DFT results

clean Mo(110), reaction NH3 → NH2* + H*, in-plane cell area 1.12 nm² / RPBE//r²SCAN+rVV10 (remark: not checked against measurements) / reaction energy with the products still adsorbed and the surface annealed, referenced to the separated reactants -1.34 eV
conversion of adsorbed CH3C(CH)C(CH2)CH2 and adsorbed oxygen into adsorbed CH3C(C)C(CH2)CH2 and adsorbed OH on Ru(10-15) / r²SCAN+rVV10//rev-vdW-DF2 (remark: not checked against measurements) / reaction energy with each species adsorbed separately -0.30 eV